rev-vdW-DF2 run on SiH3SiH2SiH2 on the Si-precovered (14.5 atoms nm⁻²), Si-terminated tetragonal WSi2(112) surface, 1.24 nm² cell (remark: an adsorbed state may be short-lived; the search may have missed a lower arrangement of the layer) finished: net Bader charge on the adsorbate = 0.03 e, work function change on adsorption = -0.19 eV, highest harmonic wavenumber of the adsorbate = 2156 cm-1
rev-vdW-DF2 run on atomic Cl adsorbed on Si-terminated NbSi2(10-12) precovered with 16.9 Nb per nm², 1.53 nm² cell (remark: the surface itself rearranges; the layer rearranges into a lower form than its reference; an adsorbed state may be short-lived; the layer is metastable) finished: net Bader charge on the adsorbate = -0.69 e, work function change on adsorption = 0.16 eV, highest harmonic wavenumber of the adsorbate = 243 cm-1
rev-vdW-DF2 run on Ru adatom on O-precovered Ru(10-15) (11.8 O/nm²), 1.35 nm² cell (remark: the layer rearranges into a higher form than its reference, and a lower one may exist; the search may have missed a lower arrangement of the layer) finished: net Bader charge on the adsorbate = 0.88 e, work function change on adsorption = -0.02 eV, highest harmonic wavenumber of the adsorbate = 333 cm-1
rev-vdW-DF2 run on Ni(iPr-dad)2 adsorbed on Al/Ni-terminated NiAl(110) precovered with 1.8 CH3CH(CH2)CH3 per nm², 1.64 nm² cell, iPr-dad: 1,4-diisopropyl-1,4-diazabutadiene finished: net Bader charge on the adsorbate = 0.11 e, work function change on adsorption = -0.66 eV, highest harmonic wavenumber of the adsorbate = 3097 cm-1
r2SCAN+rVV10 run on W(CO)6 on clean Pt(111), coverage 0.94 per nm², intact (remark: the program warned about an electronic state; at best metastable, as a reacted form is lower in r2SCAN+rVV10) finished: net Bader charge on the adsorbate = 0.13 e, work function change on adsorption = -0.15 eV
rev-vdW-DF2 run on Ir(EtCp)(cod) adsorbed on Ir(211) precovered with 7.7 O per nm², 1.82 nm² cell, cod: 1,5-cyclooctadiene finished: net Bader charge on the adsorbate = 0.73 e, work function change on adsorption = -1.76 eV, highest harmonic wavenumber of the adsorbate = 3147 cm-1
rev-vdW-DF2 run on CH2 adsorbed on Si-terminated MnP-type RhSi(011) (axes b < a < c) precovered with 12.6 Si per nm², 1.58 nm² cell (remark: the search may have missed a lower arrangement of the layer) finished: net Bader charge on the adsorbate = -1.24 e, work function change on adsorption = -0.17 eV, highest harmonic wavenumber of the adsorbate = 2991 cm-1
rev-vdW-DF2 run on Ni(Me-amd)2 adsorbed on Ni/Si-terminated NiSi(111) precovered with 5.2 Cl per nm², 1.54 nm² cell, Me-amd: N,N'-dimethylacetamidinate (remark: the layer rearranges into a higher form than its reference, and a lower one may exist; the search may have missed a lower arrangement of the layer) finished: net Bader charge on the adsorbate = -1.29 e, work function change on adsorption = -1.49 eV, highest harmonic wavenumber of the adsorbate = 3079 cm-1
rev-vdW-DF2 run on SiCl2 on SiCl-precovered (5.7 nm⁻²) Ni-terminated δ-Ni2Si(100), b<a<c, 1.05 nm² cell (remark: the layer rearranges into a higher form than its reference, and a lower one may exist) finished: net Bader charge on the adsorbate = 0.19 e, work function change on adsorption = 0.08 eV, highest harmonic wavenumber of the adsorbate = 519 cm-1
rev-vdW-DF2 run on N2 adsorbed on the Mo(110) surface with 2.3 preadsorbed EtCp ligands per nm², 1.75 nm² cell finished: net Bader charge on the adsorbate = -1.50 e, work function change on adsorption = 0.08 eV, highest harmonic wavenumber of the adsorbate = 1050 cm-1
rev-vdW-DF2 run on O atom adsorbed on the mixed Al/Rh-terminated RhAl(110) surface with 5.9 O/nm² preadsorbed, 1.01 nm² cell finished: net Bader charge on the adsorbate = -1.45 e, work function change on adsorption = 0.21 eV, highest harmonic wavenumber of the adsorbate = 569 cm-1
rev-vdW-DF2 run on C adatom on Co/Si-terminated CoSi(100) with 3.4 CO per nm² preadsorbed, 1.17 nm² cell (remark: the surface itself rearranges) finished: net Bader charge on the adsorbate = -1.88 e, work function change on adsorption = -0.02 eV, highest harmonic wavenumber of the adsorbate = 861 cm-1
rev-vdW-DF2 run on CH3CH(CH2)NCHCNC(CH3)CH3 adsorbed on CoSi2(110) exposing both Co and Si atoms finished: net Bader charge on the adsorbate = -1.92 e, work function change on adsorption (one adsorbate per 1.62 nm²) = -1.17 eV, highest harmonic wavenumber of the adsorbate = 3045 cm-1
rev-vdW-DF2 run on Ni(Me-amd) adsorbed on Si-terminated NiSi2(111) precovered with 5.2 Cl per nm², 1.15 nm² cell, Me-amd: N,N'-dimethylacetamidinate finished: net Bader charge on the adsorbate = -0.69 e, work function change on adsorption = -1.00 eV, highest harmonic wavenumber of the adsorbate = 3093 cm-1
rev-vdW-DF2 run on CCHCHCHC adsorbed on Si-terminated TiSi(210) (axes b < c < a) finished: net Bader charge on the adsorbate = -2.51 e, work function change on adsorption (one adsorbate per 0.97 nm²) = -0.28 eV, highest harmonic wavenumber of the adsorbate = 3076 cm-1
rev-vdW-DF2 run on Rh(Me-amd)(CO)2 adsorbed on Rh(111) precovered with 10.2 H per nm², 1.57 nm² cell, Me-amd: N,N'-dimethylacetamidinate (remark: a ligand is bound by another atom than usual) finished: net Bader charge on the adsorbate = -0.22 e, work function change on adsorption = -0.94 eV, highest harmonic wavenumber of the adsorbate = 3041 cm-1
rev-vdW-DF2 run on SiHCl2(ads) on Mo3Si(110) with Si termination and a precoverage of 8.9 Si/nm², 1.35 nm² cell finished: net Bader charge on the adsorbate = -0.05 e, work function change on adsorption = 0.10 eV, highest harmonic wavenumber of the adsorbate = 2148 cm-1
r2SCAN+rVV10 run on acetylacetone (enol) adsorbed on AlN(10-10), with one F on each top Al and one H on each top N, coverage 1.08 per nm², intact finished: net Bader charge on the adsorbate = 0.04 e, vacuum level shift on adsorption = -1.13 eV
rev-vdW-DF2 run on H2 adsorbed on Al-terminated Al3Ta(110) precovered with 2.9 I per nm², 1.4 nm² cell finished: net Bader charge on the adsorbate = -0.02 e, work function change on adsorption = -0.01 eV, highest harmonic wavenumber of the adsorbate = 4268 cm-1
r2SCAN+rVV10 run on C2H4 on clean Ti(0001), coverage 0.84 per nm², intact (remark: the slab's magnetism is unchecked; the slab's magnetism is probably much exaggerated; at best metastable, as a reacted form is lower in r2SCAN+rVV10; some Bader basins are ill defined) finished: net Bader charge on the adsorbate = -1.25 e
rev-vdW-DF2 run on adsorbed Al(CH3)3 on Al-terminated RuAl(100) carrying 5.6 pre-adsorbed Cl per nm², 1.07 nm² cell (remark: the search may have missed a lower arrangement of the layer) finished: net Bader charge on the adsorbate = -0.22 e, work function change on adsorption = -0.58 eV, highest harmonic wavenumber of the adsorbate = 3013 cm-1
r2SCAN+rVV10 run on C2H4 on chlorinated m-HfO2(-111) with 2.3 on-top and 6.9 bridge-bonded Cl per nm², coverage 0.76 per nm², intact finished: net Bader charge on the adsorbate = 0.02 e, vacuum level shift on adsorption = -0.03 eV
rev-vdW-DF2 run on Zr(C2H4)Cp2Cl adsorbed on Al-terminated D023-ZrAl3(110) finished: net Bader charge on the adsorbate = -0.85 e, work function change on adsorption (one adsorbate per 2.45 nm²) = -0.48 eV, highest harmonic wavenumber of the adsorbate = 3162 cm-1
r2SCAN+rVV10 run on N2 adsorbed at the bare TiN(111) surface terminated by Ti atoms, coverage 1.08 per nm², intact (remark: the slab's magnetism is unchecked; the slab's magnetism is probably much exaggerated) finished: net Bader charge on the adsorbate = -1.85 e, work function change on adsorption = 0.05 eV, magnitude of the adsorbate's Hirshfeld spin moment = 0.02 μB